First-principles data

CSiSnZr (Pmm2, orthorhombic) was studied in r²SCAN+rVV10, where its DOS within ~0.2 eV of E$_F$ equals 0.638 states/eV per atom. AlCdZn (P4mm, tetragonal) (uniaxial strain ε = -2% along [110]) was studied in SCAN, where its DOS within ~0.2 eV of E$_F$ equals 0.252 states/eV per atom and its ⟨v$_F$⟩ equals 10.87 10⁵ m/s. HfMoO4F2 (Pmmm) (at 2 GPa) was studied in PBE, where its DOS within ~0.2 eV of E$_F$ equals 0.239 states/eV per atom. Within PBEsol, AuZn2 (I4/mmm) (+1.5% uniaxial strain along [110]) is found to have a DOS within ~0.2 eV of E$_F$ of 0.264 states/eV per atom, a ⟨v$_F$⟩ of 11.93 10⁵ m/s and a stress along the uniaxial loading direction (positive for tension) of 1.545 GPa. N$_3$Ta$_2$V (P$\bar{6}$, hexagonal) was studied in PBE (remark: doubtful), where its DOS within ~0.2 eV of E$_F$ equals 0.184 states/eV per atom. Within SCAN, MoN$_2$Nb (P$\bar{3}$m1, trigonal) is found to have a DOS within ~0.2 eV of E$_F$ of 0.392 states/eV per atom and a ⟨v$_F$⟩ of 6.160 10⁵ m/s. Within PBE+rVV10L, C$_2$HfNb (P4/mmm, tetragonal) is found to have a DOS within ~0.2 eV of E$_F$ of 0.306 states/eV per atom and a ⟨v$_F$⟩ of 6.936 10⁵ m/s. As$_2$Mn$_3$P$_2$W (Pm, monoclinic) (+1.2% (001) biaxial strain) was studied in PBEsol, where its DOS within ~0.2 eV of E$_F$ equals 0.500 states/eV per atom, its spin polarisation near the Fermi level equals -23.85 %, its largest single-site spin moment (m$_{max}$) equals 1.990 Bohr magnetons, its energy relative to the unstrained structure equals 3.173 meV/atom and its mean biaxial stress (tension positive) equals 3.218 GPa. Within r2SCAN, iron selenide (P4/nmm, tetragonal) (uniaxial ε_[110] = +3%, ε$_⊥$ = 0) (remark: doubtful) is found to have a DOS within ~0.2 eV of E$_F$ of 0.681 states/eV per atom and a ⟨v$_F$⟩ of 2.554 10⁵ m/s. Within PBEsol, CaIn2SiGe (I4mm) is found to have a DOS within ~0.2 eV of E$_F$ of 0.417 states/eV per atom. PtCu5 (P2/m) was studied in LDA, where its DOS within ~0.2 eV of E$_F$ equals 0.320 states/eV per atom. Within GFN1-xTB (tight binding), AlB3N2P2 (P3m1) (at 1.5 GPa) is found to have a DOS within ~0.2 eV of E$_F$ of 0.109 states/eV per atom. Within r2SCAN, Fe$_3$Ni$_5$ (Pmm2, orthorhombic) (+1% (001) biaxial strain) is found to have a DOS within ~0.2 eV of E$_F$ of 0.872 states/eV per atom, a spin polarisation near the Fermi level of -69.67 % and a largest single-site spin moment (m$_{max}$) of 3.002 Bohr magnetons. TaMo5 (Cmmm) (+2% biaxial strain in the (001) plane, other dimensions held) was studied in PBE (remark: doubtful: the average over energy may be far from the value at the Fermi level itself, and can even change the other way), where its DOS within ~0.2 eV of E$_F$ equals 0.551 states/eV per atom. SnReSe4 (P3m1) (at 2 GPa) was studied in rev-vdW-DF2, where its DOS within ~0.2 eV of E$_F$ equals 0.499 states/eV per atom, its spin polarisation near the Fermi level equals 55.18 % and its largest single-site spin moment (m$_{max}$) equals 0.833 Bohr magnetons. Within PBEsol, ClMn$_2$P (P3m1, trigonal) (AFM, alternating (0001) planes) is found to have a DOS within ~0.2 eV of E$_F$ of 0.860 states/eV per atom, a ⟨v$_F$⟩ of 1.462 10⁵ m/s, a largest single-site spin moment (m$_{max}$) of 3.134 Bohr magnetons and an energy difference ΔE with respect to the ferromagnetically initialised state of -24.89 meV per Mn atom. MnFe2Ni5 (C222) (+3% biaxial strain in the (001) plane, other dimensions held) was studied in LDA, where its DOS within ~0.2 eV of E$_F$ equals 0.996 states/eV per atom, its spin polarisation near the Fermi level equals -43.38 % and its largest single-site spin moment (m$_{max}$) equals 2.915 Bohr magnetons. antiperovskite Cr$_3$GaN (uniaxial strain ε = +1.5% along [111]) was studied in LDA, where its DOS within ~0.2 eV of E$_F$ equals 0.957 states/eV per atom, its energy relative to the unstrained structure equals 1.867 meV/atom and its stress along the uniaxial loading direction (positive for tension) equals 3.790 GPa. Al$_2$BaIn$_2$ (Imm2, orthorhombic) (+1.2% (001) biaxial strain) was studied in r²SCAN+D3(BJ), where its DOS within ~0.2 eV of E$_F$ equals 0.257 states/eV per atom. Within PBE, IRbSe$_4$ (F$\bar{4}$3m, cubic) is found to have a DOS within ~0.2 eV of E$_F$ of 1.680 states/eV per atom. PtPb (P63/mmc) was studied in r2SCAN, where its DOS within ~0.2 eV of E$_F$ equals 0.459 states/eV per atom. C40 TaSi2 (P6422) (-1.5% uniaxial strain along [1-100]) was studied in r2SCAN, where its DOS within ~0.2 eV of E$_F$ equals 0.337 states/eV per atom, its energy relative to the unstrained structure equals 3.917 meV/atom and its stress along the uniaxial loading direction (positive for tension) equals -5.816 GPa. CdSeSn$_2$Te$_2$ (P3m1, trigonal) (cell parameters taken from Sn$_2$GeSeTe$_2$) was studied in r2SCAN (remark: doubtful), where its DOS within ~0.2 eV of E$_F$ equals 0.081 states/eV per atom. FePt4Co3 (P-4m2) (+0.75% biaxial strain in the (001) plane) was studied in PBEsol, where its DOS within ~0.2 eV of E$_F$ equals 1.126 states/eV per atom, its spin polarisation near the Fermi level equals -47.64 %, its largest single-site spin moment (m$_{max}$) equals 2.765 Bohr magnetons, its energy relative to the unstrained structure equals 1.566 meV/atom and its mean biaxial stress (tension positive) equals 2.367 GPa. Au$_2$Si$_2$Y (I4/mmm, tetragonal) was studied in BLYP, where its DOS within ~0.2 eV of E$_F$ equals 0.242 states/eV per atom. AuScSi (P$\bar{6}$m2, hexagonal) (-1% (0001) biaxial strain) was studied in PBEsol (remark: doubtful: the average over energy may be far from the value at the Fermi level itself, and can even change the other way), where its DOS within ~0.2 eV of E$_F$ equals 0.374 states/eV per atom. rocksalt titanium monosulfide was studied in PBEsol, where its DOS within ~0.2 eV of E$_F$ equals 1.031 states/eV per atom and its ⟨v$_F$⟩ equals 5.334 10⁵ m/s. AgAuBa$_2$Sb$_2$ (P$\bar{6}$m2, hexagonal) was studied in r²SCAN+D3(BJ) (remark: doubtful), where its DOS within ~0.2 eV of E$_F$ equals 0.029 states/eV per atom. GeIr$_2$Si$_2$ (I4/mmm, tetragonal) was studied in LDA, where its DOS within ~0.2 eV of E$_F$ equals 0.374 states/eV per atom. AuCuNi$_4$Sn$_2$ (R$\bar{3}$m, rhombohedral) was studied in PBE, where its DOS within ~0.2 eV of E$_F$ equals 0.490 states/eV per atom. Within PBEsol, delta′-dititanium nitride (I4$_1$/amd, tetragonal) (+3% (001) biaxial strain) is found to have a DOS within ~0.2 eV of E$_F$ of 0.521 states/eV per atom. Within r2SCAN, Hf$_3$Mo$_3$Sn$_2$ (R32, rhombohedral) is found to have a DOS within ~0.2 eV of E$_F$ of 0.910 states/eV per atom.